First-principles data

* TiCoCuAl [F-43m]: r2SCAN+SOC density of states within about 0.4 eV of the Fermi level 0.724 states/eV per atom
* orthorhombic La4Cu3S4O4 [Fmm2], point defect V_O^{0} (site 1 of 2), 30-atom simulation cell, with respect to the elemental phases: MACE-MPA-0 (machine-learned potential) defect formation energy 3.42 eV
* tetragonal W2Rh3Zn [P4/mmm], point defect W_Zn^{0}, supercell of 24 atoms: r²SCAN mean outward shift of the defect site's first shell of neighbours -0.013 Å, largest shift of a host atom 0.074 Å
* hexagonal V3AlC2 [P6_3/mmc]: HSE density of states within about 0.4 eV of the Fermi level 0.348 states/eV per atom
* tetragonal Co3PtAl4 [P4/mmm]: BEEF-vdW density of states within about 0.4 eV of the Fermi level 0.486 states/eV per atom
* tetragonal YIrPtSi2 [P4/nmm]: PET-MAD-S 1.6 (machine-learned potential) elastic constant C44 50.61 GPa, Poisson's ratio (Hill average) 0.322, longitudinal speed of sound in a polycrystal 4.713 km/s, transverse speed of sound in a polycrystal 2.416 km/s, elastic Debye temperature 314.6 K
* orthorhombic TiI2O7 [Cmc2_1], point defect I_i^{0}, supercell of 40 atoms: HSE (remark: doubtful) net spin moment of the cell 0.000 μB, largest spin moment on one atom 0.000 μB
* trigonal Mg3HgZn2Te6 [P3m1], point defect V_Zn^{0} (site 2 of 2), supercell of 36 atoms: r²SCAN mean outward shift of the defect site's first shell of neighbours 0.068 Å, largest shift of a host atom 0.307 Å
* monoclinic Nb2Mo7W5 [Pm]: v2-sregTM density of states within about 0.4 eV of the Fermi level 0.490 states/eV per atom
* monoclinic Fe4Co6AlGa [C2/m]: MACE-MPA-0 (machine-learned potential) shear modulus (Hill average) 96.83 GPa, Young's modulus (Hill average) 249.0 GPa, highest zone-centre vibration of the computed cell 343.8 cm⁻¹, energy of mixing from Fe2Co3Al and Fe2Co3Ga in the Cmmm structure 0.913 meV/atom, Poisson's ratio (Hill average) 0.286, longitudinal speed of sound in a polycrystal 6.372 km/s
* tetragonal BeZn3Te4 [P-4m2]: PBE0 calculated widest gap near the Fermi level 3.268 eV, calculated gap between filled and empty levels 3.268 eV
* rhombohedral SrCaNI [R-3m], (11-20) face, 7.7 Å thick film: GGA-PBEsol surface energy 0.53 J/m2